Computed values

formula & system & functional & remark & result \\
\hline
clean Si(100)-p(2×2) surface with asymmetric dimers & C atom (in C4H10AlO; bonded to 3 H and C; one of 2 alike) of reacted AlMe2(OiPr) (split into C4H10AlO (on Si) and CH3 (on Si)), at a coverage of 0.85/nm² & HSE06 ΔSCF on r2SCAN+rVV10 geometries & not checked against measurements; other products may be lower & C 1s binding energy shift relative to C bonded to 3 H and C in gas-phase AlMe2(OiPr) 0.11 eV \\
clean Mo(110) surface & C atom (bonded to 3 H and O) of intact adsorbed MeOH, at a coverage of 0.89/nm² & r2SCAN ΔSCF on r2SCAN+rVV10 geometries & not checked against measurements; at best metastable, as a reacted form is lower & core-level C 1s binding-energy shift (relative to C bonded to 3 H and O in gaseous MeOH, after adding the adsorbate-free surface's work function) -1.22 eV; initial-state part of the C 1s shift (relative to C bonded to 3 H and O in gaseous MeOH, after adding the adsorbate-free surface's work function) 1.51 eV; final-state (screening) part of the C 1s shift (relative to C bonded to 3 H and O in gaseous MeOH, after adding the adsorbate-free surface's work function) -2.73 eV \\
α-cristobalite SiO2 (101) with silanol number α_OH = 4.9 nm⁻² (single silanols) & C atom (in C3H7ClSi; bonded to 2 H, C and Si) of the adsorbed product of the step O-Si(nPr)Cl2* + H → O-Si(nPr)Cl* + HCl (earlier: Si(nPr)Cl3 binds at O-H and loses Cl as HCl), at a coverage of 0.61/nm² & HSE06 ΔSCF on r2SCAN+rVV10 geometries & not checked against measurements; the product may have lower forms & core-level C 1s binding-energy shift (relative to C bonded to 2 H, C and Si in gaseous Si(nPr)Cl3) -0.66 eV \\
clean Ru(0001) surface & C atom (bonded to 3 H and C; one of 3 alike) of intact adsorbed NEt3, at a coverage of 0.99/nm² & r2SCAN ΔSCF on r2SCAN+rVV10 geometries & not checked against measurements; the hole is probably overscreened in this small cell; a charge-transfer final state, so the main line may lie higher & core-level C 1s binding-energy shift (relative to C bonded to 3 H and C in gaseous NEt3, after adding the adsorbate-free surface's work function) 0.27 eV; final-state (screening) part of the C 1s shift (relative to C bonded to 3 H and C in gaseous NEt3, after adding the adsorbate-free surface's work function) -1.70 eV \\
clean Ir(111) surface & C atom (in C8H13Pt; bonded to H, 2 C and Pt; one of 2 alike) of the adsorbed product of the step Pt(MeCp)Me3 → Pt(MeCp)Me2* + Me*, at a coverage of 0.98/nm² & PBEsol ΔSCF on r2SCAN+rVV10 geometries & not checked against measurements; the product may have lower forms & core-level C 1s binding-energy shift (relative to C bonded to H, 2 C and Pt in gaseous Pt(MeCp)Me3, 1.43, 1.43 and 2.33 Å from its heavy neighbours, after adding the adsorbate-free surface's work function) -0.30 eV \\
bare (-111) surface of monoclinic HfO2 & C atom (bonded to 3 H and C; 1.8 Å above the adsorbate-free surface's top heavy atom) of intact adsorbed GaEt3, at a coverage of 0.76/nm² & r2SCAN ΔSCF on r2SCAN+rVV10 geometries & not checked against measurements & shift in carbon 1s binding energy from that of carbon bonded to 3 H and one C in gaseous triethylgallium (TEG) -0.60 eV; initial-state part of the C 1s shift (relative to C bonded to 3 H and C in gaseous GaEt3) 0.67 eV; final-state (screening) part of the C 1s shift (relative to C bonded to 3 H and C in gaseous GaEt3) -1.27 eV \\
corundum (aluminum(III) oxide) & Al-site C neighboring Al-site Ge (C_Al–Ge_Al), charge +2, atom: C with 3 O at 1.30 Å, part of the defect & PBEsol ΔSCF on r2SCAN geometries & such values missed their lab check; less sure, as charge may have moved towards the hole & C 1s core-level binding energy shift relative to substitutional C on the Al site in charge state +1 0.33 eV \\
bare RuAl (110) substrate & C atom (in C8H10O2Ru; bonded to 2 H, C and Ru; one of 2 alike) of reacted tricarbonyl(2,3-dimethylbutadiene)ruthenium (split into C8H10O2Ru (on Al and Ru) and CO (on Ru)), at a coverage of 1.00/nm² & PBEsol ΔSCF on r2SCAN+rVV10 geometries & not checked against measurements; other products may be lower; a charge-transfer final state, so the main line may lie higher & core-level C 1s binding-energy shift (relative to C bonded to 2 H, C and Ru in gaseous Ru(dmbd)(CO)3, after adding the adsorbate-free surface's work function) -1.67 eV \\
β-Si3N4 (0001) facet functionalized with NH2 at 6.0/nm² and NH at 6.0/nm² & C atom (bonded to 3 H and Al; one of 2 alike) of intact adsorbed AlMe2Cl, at a coverage of 0.67/nm² & r2SCAN ΔSCF on r2SCAN+rVV10 geometries & not checked against measurements & C 1s BE shift from the vapor-phase Me2AlCl value for C with bonds to 3 H and Al -2.72 eV; initial-state part of the C 1s shift (relative to C bonded to 3 H and Al in gaseous AlMe2Cl) -1.81 eV; final-state (screening) part of the C 1s shift (relative to C bonded to 3 H and Al in gaseous AlMe2Cl) -0.91 eV \\